A C atom (bonded to 1 H at 1.07 Å and 3 Si at 1.82 to 1.85 Å; bonded to the added H; 1.5 Å into the 4H-SiC from the interface at the Si face (0001) of 4H-SiC) at a regular C-C bond with added 2 H (charge 0; 0.6 Å into the 4H-SiC from the interface at the Si face (0001) of 4H-SiC) in a stack of polar-face SiO2/4H-SiC interface model 4 was studied in PBEsol ΔSCF on HSE06 geometries (remark: atoms' shifts narrowly missed their lab check; one small model of the interface; the named bond stays whole, and another breaks), where its core-level C 1s binding-energy shift (relative to the mean line inside the 4H-SiC without the defect) equals -0.37 eV, its initial-state part of the C 1s shift (relative to the mean line inside the 4H-SiC without the defect) equals -0.85 eV and its final-state (screening) part of the C 1s shift (relative to the mean line inside the 4H-SiC without the defect) equals 0.48 eV.